Task: estimate the the study of a defect in HSE06 (in r2SCAN's lattice) result for Ni on Mg's site in wolframite-type MgMoO4 (space group P2/c).
Answer: donor ionisation energy E_C − E_D calculated with HSE06 3.40 eV and HSE06 acceptor ionisation energy of the defect, measured from the top of the valence band 3.86 eV

Task: estimate the the study of a defect in HSE06 (with r2SCAN+rVV10's lattice and size correction) result for Ru on Mo's site in MoS2 (space group P63/mmc).
Answer: donor ionisation energy E_C − E_D calculated with HSE06 1.09 eV, HSE06 acceptor ionisation energy of the defect, measured from the top of the valence band 1.26 eV and ionisation energy of the defect's deepest level with respect to the nearer band edge (HSE06) 0.37 eV

Task: estimate the the study of a defect in HSE06 (in r2SCAN+rVV10's lattice) result for silicon substituting for bismuth (Si_Bi) in BiInS3 (space group P21/m, No. 11).
Answer: donor ionisation energy E_C − E_D calculated with HSE06 0.20 eV, HSE06 acceptor ionisation energy of the defect, measured from the top of the valence band 1.80 eV and ionisation energy of the defect's deepest level with respect to the nearer band edge (HSE06) 0.20 eV

Q: What does the study of a defect in HSE06 (with r2SCAN's lattice and size correction) give for ruthenium substituting for gallium (Ru_Ga) in Ga2SiTe (space group I-42d, No. 122)?
A: The donor ionisation energy E_C − E_D calculated with HSE06 is 1.14 eV, the HSE06 acceptor ionisation energy of the defect, measured from the top of the valence band is 0.86 eV and the ionisation energy of the defect's deepest level with respect to the nearer band edge (HSE06) is 0.60 eV.

Task: estimate the a hydrogen-like model (on r2SCAN's band mass) result for arsenic substituting for silicon (As_Si) in zinc-blende SiC (remark: a hydrogen-like estimate).
Answer: donor ionisation energy E_C − E_D calculated with HSE06 0.04 eV and ionisation energy of the defect's deepest level with respect to the nearer band edge (HSE06) 0.04 eV

Task: estimate the the study of a defect in HSE06 (with r2SCAN's lattice and size correction) result for tantalum substituting for niobium (Ta_Nb) in fergusonite YNbO4 (space group C2/c, No. 15).
Answer: donor ionisation energy E_C − E_D calculated with HSE06 4.72 eV and ionisation energy of the defect's deepest level with respect to the nearer band edge (HSE06) 0.60 eV

Q: What does the study of a defect in HSE06 (with r2SCAN's lattice and size correction) give for hafnium substituting for lutetium (Hf_Lu) in Lu3TaO7 (space group C2221, No. 20)?
A: The donor ionisation energy E_C − E_D calculated with HSE06 is 1.21 eV, the HSE06 acceptor ionisation energy of the defect, measured from the top of the valence band is 3.91 eV and the ionisation energy of the defect's deepest level with respect to the nearer band edge (HSE06) is 1.21 eV.

Task: estimate the a hydrogen-like model (on r2SCAN+rVV10's band mass) result for interstitial Sb in Sb2TeSe2 (space group R-3m) (remark: a hydrogen-like estimate).
Answer: donor ionisation energy E_C − E_D calculated with HSE06 0.00 eV

Q: What does the study of a defect in HSE06 (with r2SCAN's lattice and size correction) give for molybdenum substituting for magnesium (Mo_Mg) in MgBeSi2P4 (space group I-4, No. 82)?
A: The donor ionisation energy E_C − E_D calculated with HSE06 is 0.81 eV and the ionisation energy of the defect's deepest level with respect to the nearer band edge (HSE06) is 0.81 eV.

Task: estimate the the study of a defect in HSE06 (with r2SCAN+rVV10's lattice and size correction) result for nickel at an interstitial site (Ni_i) in Cu2In2Te3S (space group C2, No. 5).
Answer: donor ionisation energy E_C − E_D calculated with HSE06 0.27 eV and ionisation energy of the defect's deepest level with respect to the nearer band edge (HSE06) 0.27 eV

Q: What does the study of a defect in HSE06 (with r2SCAN's lattice and size correction) give for tin substituting for zinc (Sn_Zn) in MgZn2Se3 (space group Cc, No. 9)?
A: The donor ionisation energy E_C − E_D calculated with HSE06 is 1.13 eV and the ionisation energy of the defect's deepest level with respect to the nearer band edge (HSE06) is 1.33 eV.

Q: What does the study of a defect in HSE06 (with r2SCAN+rVV10's lattice and size correction) give for S on C's site in C6O2F4 (space group P21/c)?
A: The donor ionisation energy E_C − E_D calculated with HSE06 is 2.26 eV and the ionisation energy of the defect's deepest level with respect to the nearer band edge (HSE06) is 0.56 eV.

Task: estimate the a hydrogen-like model (on r2SCAN's band mass) result for sulfur substituting for phosphorus (S_P) in BeSiAsP (space group Cc, No. 9) (remark: a hydrogen-like estimate).
Answer: donor ionisation energy E_C − E_D calculated with HSE06 0.04 eV and ionisation energy of the defect's deepest level with respect to the nearer band edge (HSE06) 0.04 eV

Q: What does the study of a defect in HSE06 (with r2SCAN's lattice and size correction) give for F on O's site in LaAl3O6 (space group C2/c)?
A: The donor ionisation energy E_C − E_D calculated with HSE06 is 1.41 eV, the HSE06 acceptor ionisation energy of the defect, measured from the top of the valence band is 4.29 eV and the ionisation energy of the defect's deepest level with respect to the nearer band edge (HSE06) is 1.41 eV.

Task: estimate the the study of a defect in HSE06 (with r2SCAN's lattice and size correction) result for molybdenum substituting for hafnium (Mo_Hf) in monoclinic HfO2 (space group P21/c, No. 14).
Answer: donor ionisation energy E_C − E_D calculated with HSE06 3.19 eV, HSE06 acceptor ionisation energy of the defect, measured from the top of the valence band 3.85 eV and ionisation energy of the defect's deepest level with respect to the nearer band edge (HSE06) 2.52 eV

Q: What does the study of a defect in HSE06 (with r2SCAN's lattice and size correction) give for chromium substituting for tantalum (Cr_Ta) in BaTa2O6 (space group P-31m, No. 162)?
A: The donor ionisation energy E_C − E_D calculated with HSE06 is 4.91 eV, the HSE06 acceptor ionisation energy of the defect, measured from the top of the valence band is 1.66 eV and the ionisation energy of the defect's deepest level with respect to the nearer band edge (HSE06) is 2.55 eV.

Q: What does a hydrogen-like model (on r2SCAN's band mass) give for interstitial Sc in Sc4SeS5 (space group C2/m) (remark: a hydrogen-like estimate)?
A: The donor ionisation energy E_C − E_D calculated with HSE06 is 0.02 eV and the ionisation energy of the defect's deepest level with respect to the nearer band edge (HSE06) is 0.16 eV.

Q: What does the study of a defect in HSE06 (with r2SCAN+rVV10's lattice and size correction) give for arsenic at an interstitial site (As_i) in Pb2Ti3O8 (space group C2/m, No. 12)?
A: The donor ionisation energy E_C − E_D calculated with HSE06 is 1.12 eV, the HSE06 acceptor ionisation energy of the defect, measured from the top of the valence band is 1.76 eV and the ionisation energy of the defect's deepest level with respect to the nearer band edge (HSE06) is 1.12 eV.

Task: estimate the the study of a defect in HSE06 (with r2SCAN's lattice and size correction) result for lithium substituting for vanadium (Li_V) in scheelite-type ScVO4 (space group I41/a, No. 88).
Answer: donor ionisation energy E_C − E_D calculated with HSE06 2.41 eV, HSE06 acceptor ionisation energy of the defect, measured from the top of the valence band 1.69 eV and ionisation energy of the defect's deepest level with respect to the nearer band edge (HSE06) 1.97 eV

Task: estimate the a hydrogen-like model (on r2SCAN+rVV10's band mass) result for tin substituting for copper (Sn_Cu) in Cu2ZnGeTe3S (space group Cm, No. 8) (remark: a hydrogen-like estimate).
Answer: donor ionisation energy E_C − E_D calculated with HSE06 0.02 eV and ionisation energy of the defect's deepest level with respect to the nearer band edge (HSE06) 0.02 eV

Task: estimate the the study of a defect in HSE06 (with r2SCAN's lattice and size correction) result for iodine substituting for oxygen (I_O) in SrHfGeO5 (space group C2/c, No. 15).
Answer: donor ionisation energy E_C − E_D calculated with HSE06 1.32 eV, HSE06 acceptor ionisation energy of the defect, measured from the top of the valence band 4.19 eV and ionisation energy of the defect's deepest level with respect to the nearer band edge (HSE06) 1.32 eV

Q: What does the study of a defect in HSE06 (with r2SCAN's lattice and size correction) give for tantalum substituting for zirconium (Ta_Zr) in ZrO2 (space group Pca21, No. 29)?
A: The donor ionisation energy E_C − E_D calculated with HSE06 is 0.87 eV, the HSE06 acceptor ionisation energy of the defect, measured from the top of the valence band is 4.97 eV and the ionisation energy of the defect's deepest level with respect to the nearer band edge (HSE06) is 0.87 eV.

Q: What does the study of a defect in HSE06 (in r2SCAN's lattice) give for Fe on Ca's site in rock-salt CaO (space group Fm-3m)?
A: The donor ionisation energy E_C − E_D calculated with HSE06 is 3.02 eV, the HSE06 acceptor ionisation energy of the defect, measured from the top of the valence band is 4.89 eV and the ionisation energy of the defect's deepest level with respect to the nearer band edge (HSE06) is 2.30 eV.

Task: estimate the the study of a defect in HSE06 (with r2SCAN+rVV10's lattice and size correction) result for chromium substituting for cadmium (Cr_Cd) in MgCd7Te8 (space group F-43m, No. 216).
Answer: donor ionisation energy E_C − E_D calculated with HSE06 1.62 eV, HSE06 acceptor ionisation energy of the defect, measured from the top of the valence band 1.44 eV and ionisation energy of the defect's deepest level with respect to the nearer band edge (HSE06) 0.32 eV